Calculated properties

HSE06 ΔSCF predicts that a Ga atom (bonded to 4 O at 1.79 to 1.85 Å; 3.1 Å from the defect's centre; 2.1 Å into the amorphous InGa3Zn2O8 from the interface) at C on O's site with added H (charge +3; 0.7 Å into the amorphous InGa3Zn2O8 from the interface) in a stack of amorphous HfO2 on an amorphous InGa3Zn2O8 substrate (remark: atoms' shifts narrowly missed their lab check; one small model of the interface; includes a wider rearrangement of the stack; atoms move off their sites; a lower structure may be missing) has a core-level Ga 2p binding-energy shift (relative to the mean line inside the amorphous InGa3Zn2O8 without the defect) of 0.22 eV.
r2SCAN predicts that an O atom (bonded to 1 In and 2 Zn; 3.52 Å from the defect) at an O vacancy holding one H (charge +1; as H on metal; the missing O was bonded to 3 In; nearest metals In at 2.0 Å, In at 2.2 Å, In at 2.2 Å, Ga at 3.0 Å and Zn at 3.1 Å) in amorphous In-Ga-Zn oxide (In:Ga:Zn = 4:2:3) (remark: such values missed their lab check; a learned potential made the glass) has a quadrupole coupling C_Q of ¹⁷O of 4.15 MHz and a field-gradient asymmetry η of 0.66.
r2SCAN predicts that near-interface oxygen vacancy in a-HfO2/a-In2O3 (5.3 Å deep in the a-In2O3 layer measured from interface 2, bonded to 4 In) (remark: one site in one model; shallow levels aren't counted; the defect moves or rebonds away from this site; a lower structure may be missing) has a stable charge across the gap of amorphous In2O3 of 2 e.
a collision-limit estimate on CCSD(T)//PBE0-D3(BJ) predicts that the gas-phase reaction MnI(CO)5 → Mn(CO)5 + I (remark: not checked against measurements; a large T1 diagnostic) has a log10 of an upper bound on the high-pressure rate constant in s⁻¹ (200 °C) of -8.6, a log10 of an upper bound on the high-pressure rate constant in s⁻¹ (300 °C) of -4.1 and a log10 of an upper bound on the high-pressure rate constant in s⁻¹ (400 °C) of -1.0.
transition-state theory on optB88-vdW//r2SCAN+rVV10 gives the reaction Mo(PhEt)2 → Mo(PhEt)* + PhEt* (Mo(PhEt)2 = bis(ethylbenzene)molybdenum) at a full inhibitor layer of bis(dimethylamino)dimethylsilane (bound by SiMe2(NMe2)2 → SiC4H12N* + C2H6N*; 1.1 per nm²), less one molecule per cell, on clean TiN(100) (at a gas pressure of 10 Pa, in a 1.78 nm² simulation cell) (remark: not checked against measurements; a structure isn't fully relaxed; from a constrained structure, not a true saddle; with estimated vibrations) a log10 of the reaction probability per collision (250 °C) of 0.0.
HSE06 on r2SCAN geometries gives an O atom (bonded to 3 In and 1 Zn; 3.26 Å from the defect) at interstitial H (charge -1; as a hydroxyl; nearest metals In at 2.4 Å, In at 2.5 Å, Ga at 2.6 Å, Zn at 2.7 Å and Zn at 2.8 Å) in amorphous InGaZnO_x (In/Ga/Zn molar ratio 3/1/2) (remark: such values missed their lab check; a learned potential made the glass; metals trap two of the electrons, and in HSE06 such forms are almost never as stable as charge +1) a quadrupole coupling C_Q of ¹⁷O of -1.84 MHz.
ωB97M-V//r2SCAN+rVV10 predicts that the reaction RuCpEt(CO)2 → Ru(C5H5)Et(CO)* + CO (RuCpEt(CO)2 = dicarbonyl(cyclopentadienyl)(ethyl)ruthenium) at a full inhibitor layer of acetic acid (bound by AcOH + OH* → C2H3O2* + H2O; 0.7 per nm²) on methyl-functionalized amorphous SiO2 (model of SiOCH) with 2.8 Si-CH3/nm² and 1.4 OH/nm² (1.45 nm² supercell) (remark: not checked against measurements; one patch of a glass that a learned potential made; the slab may have a lower form) has a reaction energy (from the separated reactants to the adsorbed products) of 0.90 eV and a reaction energy (from the separated reactants to the separated products) of 1.17 eV.
r2SCAN+rVV10 predicts that a free-standing HfO2 slab (parent phase: polar orthorhombic Pca21, orientation: (111), cation layers: 5) (c as polar axis, positive polar surface decorated with Cl⁻ and negative one with H⁺, areal density 1 per 45 Å² each) (remark: not checked against measurements; sensitive to the arrangement of H; the k-mesh can miss a band edge) has an electron affinity (from the bulk band edge, polarization's positive face) of 2.96 eV and an electron affinity (from the bulk band edge, polarization's negative face) of 1.55 eV.
RPBE//r2SCAN+rVV10 gives the reaction Sn* + F* + Si(CH3)3(OCH3)(g) → Sn(OCH3)* + SiF(CH3)3(g) at a top Sn atom (originally bonded to 6 F) on SnF4 surface with (001) orientation (1.65 nm² surface cell) (remark: not checked against measurements) a reaction energy of the ligand's uptake of -0.34 eV.
ωB97M-V/SMD//B3LYP-D4 predicts that the cleavage of the Si–O bond in SiH3-OH by aqueous H3PO4 (3 additional explicit water molecules, 1 M etchant, associative mechanism) (remark: this method missed its lab check) has a Gibbs energy of the reactant complex relative to the separated reactants (25 °C) of 14.7 kJ/mol, a Gibbs energy of the first transition state relative to the separated reactants (Si-O forms and 2 H transfers, 25 °C) of 60.1 kJ/mol, a Gibbs energy of the intermediate relative to the separated reactants (adduct, 25 °C) of 27.2 kJ/mol and a Gibbs energy of the product complex relative to the separated reactants (25 °C) of 9.0 kJ/mol.
PBEsol ΔSCF on r2SCAN+rVV10 geometries gives a C atom (bonded to H, 2 C and Ru; C-C 1.41 to 1.43 Å, C-Ru 2.32 Å; one of 2 alike) of intact adsorbed Ru(EtCp)2 on bare W(110) surface (at a coverage of 0.88/nm²) (remark: not checked against measurements; partly dissociated, with a bond stretched by over 18%) a core-level C 1s binding-energy shift (relative to C bonded to H, 2 C and Ru in gaseous Ru(EtCp)2, 1.43, 1.43 and 2.18 Å from its heavy neighbours, after adding the adsorbate-free surface's work function) of -0.34 eV.
HSE06 gives C replacing As complexed with H in an interstitial position in CuAu-I ordered In0.5Ga0.5As (ordered alloy, lowest-energy configuration for each charge state) (remark: not checked against measurements) a lowest principal value of the elastic dipole (positive if it expands the crystal) (charge 0) of -7.4 eV, a middle principal value of the elastic dipole (positive if it expands the crystal) (charge 0) of -6.5 eV and a highest principal value of the elastic dipole (positive if it expands the crystal) (charge 0) of 1.4 eV.
DD-PBE0 predicts that amorphous indium gallium zinc oxide (In:Ga:Zn = 1:1:2 in atomic ratio) with interstitial oxygen (peroxide dumbbell when relaxed at charge 0, O–Ga 1.97/2.05 Å at one end, O–Ga 1.92 Å and O–Zn 1.95 Å at the other) (remark: a learned potential made the glass; not checked against measurements, and a related check on crystals missed; one site in one model; includes a lasting rearrangement of the glass) has a transition level below conduction band (0/-2) of 1.15 eV and a transition level above valence band (0/-2) of 2.35 eV.
PBEsol gives tetragonal Hf0.5Zr0.5O2:La,Ta (P42/nmc, 6.25% La and 6.25% Ta relative to all cations) (Hf14Zr14La2Ta2O64 SQS supercell, one configuration, matched to the polar phase's (001) plane at -2% biaxial strain, own lowest-energy orientation) (remark: the same calculation in r2SCAN+rVV10 missed its lab check; functionals disagree widely) a mean static permittivity (at fixed strain) of 53.3, a static permittivity normal to the film (at fixed strain, with its fourfold axis along the film's normal) of 23.6, a lowest principal static permittivity (at fixed strain) of 23.6, a middle principal static permittivity (at fixed strain) of 64.4 and a highest principal static permittivity (at fixed strain) of 71.9.
r2SCAN+rVV10 predicts that AlMe2Cl on Br-terminated Si(100)-(2×1) with one Br per dimer atom (undissociated, 0.85 molecules/nm²) (remark: not checked against measurements; counts from the monomer, though the vapour can be largely dimers; at best metastable, as a reacted form is lower in r2SCAN+rVV10) has an adsorption energy (negative if bound) of -0.46 eV.
ωB97M(2) with measured sublimation enthalpies predicts that the reaction Ru(CH2CHCHCH2)(PhEt)(g) + 24 O3(g) → Ru(s) + 12 CO2(g) + 8 H2(g) + 24 O2(g) (PhEt: ethylbenzene) (remark: the same calculation in ωB97M-V missed its lab check) has a reaction enthalpy at 298 K of -94.18 eV.
r2SCAN predicts that interstitial H in amorphous In-Ga-Zn oxide (In:Ga:Zn = 2:2:1) (mean over O sites bonded to 2 In + 1 Ga) (remark: a learned potential made the glass; not checked against measurements) has an energy relative to the average O site (charge +1) of -0.08 eV.
HSE06 on r2SCAN geometries gives an H atom (neighbours Ga at 1.67 Å (which has 3 O), Zn at 1.77 Å (3 O); nearest O at 2.67 and 2.73 Å) at an O vacancy holding one H (charge +1; as H on metal; the missing O was bonded to 2 In, 1 Ga and 1 Zn; nearest metals Ga at 1.7 Å, Zn at 2.0 Å, In at 2.6 Å, In at 2.9 Å and Ga at 3.2 Å) in low-density amorphous InGaZnO4 (5.53 g/cm³) (remark: such values missed their lab check, which had only other elements; a learned potential made the glass) a quadrupole coupling C_Q of ²H of 0.078 MHz and a field-gradient asymmetry η of 0.07.
r2SCAN + Boltzmann transport with electron-phonon scattering gives ScAuSi in P-6m2 (remark: this method missed its lab check on Hall coefficients for a constant mean free path) an ordinary weak-field Hall coefficient at 295 K (negative if electron-like) (field along a) of 201 ×10⁻¹⁰ m³/C, an ordinary weak-field Hall coefficient at 295 K (negative if electron-like) (field along c) of 233 ×10⁻¹⁰ m³/C, an ordinary weak-field Hall coefficient at 295 K (negative if electron-like) (averaged over directions) of 212 ×10⁻¹⁰ m³/C and a phonon-limited Hall mobility at 295 K (from the means over directions) of 390 cm²/(V s).
r2SCAN ΔSCF on r2SCAN+rVV10 geometries predicts that an O atom (bonded to C, and to 2 Mo of the surface) of intact adsorbed tBuCOOH on p(2×1)-O/Mo(110) (0.5 ML, threefold hollow) (at a coverage of 0.89/nm²) (remark: its lab check passed, but had no case like this) has a core-level O 1s binding energy (from the Fermi level, calibrated to one measured line) of 532.68 eV.
B3LYP-D4/C-PCM with no outer waters predicts that aqueous [CrF2(OH)(H2O)3] (octahedral, quartet) has a bond length from Cr to F of 1.889 Å, a bond length from Cr to hydroxide of 1.890 Å, a shortest bond length from Cr to water of 2.066 Å and a longest bond length from Cr to water of 2.115 Å.
scalar-relativistic r2SCAN predicts that the isolated neutral Ne–Tl diatomic system (Φ = V/V_C, with V_C the bare-nucleus Coulomb repulsion, lowest electronic state found) (remark: not checked against measurements) has a screening function (0.25 Å apart) of 0.167, a screening function (0.3 Å apart) of 0.129, a screening function (0.35 Å apart) of 0.101, a screening function (0.4 Å apart) of 0.0814, a screening function (0.45 Å apart) of 0.0659 and a screening function (0.5 Å apart) of 0.0536.
rev-vdW-DF2 gives the reaction IrH(PF3)4(g) + 5/2 (CH3)2NNH2(g) → Ir(s) + 2 HN(CH3)2(g) + 4 PF3(g) + HCN(g) + 2 NH3(g) (remark: this method missed its lab check, putting depositions too far uphill) an electronic reaction energy of 0.51 eV, a reaction free energy with each gas at 1 bar (200 °C) of -4.06 eV, a reaction free energy with each gas at 1 bar (300 °C) of -4.93 eV and a reaction free energy with each gas at 1 bar (400 °C) of -5.80 eV.
collision theory for hard spheres 5 Å across gives the gas-phase ligand exchange Nb(N(CH3)2)5 + AlH3 → NbH(N(CH3)2)4 + AlH2(N(CH3)2) (remark: not checked against measurements; no saddle was found, and the real rate may be far lower) a log10 of an upper bound on the rate constant in cm³ molecule⁻¹ s⁻¹ (100 °C, high-pressure limit) of -9.4, a log10 of an upper bound on the rate constant in cm³ molecule⁻¹ s⁻¹ (200 °C, high-pressure limit) of -9.3, a log10 of an upper bound on the rate constant in cm³ molecule⁻¹ s⁻¹ (300 °C, high-pressure limit) of -9.3 and a log10 of an upper bound on the rate constant in cm³ molecule⁻¹ s⁻¹ (400 °C, high-pressure limit) of -9.2.